First-principles data

r2SCAN predicts that half-Heusler SnAuMg (#216) has a net spin moment of 0.00 μB/atom.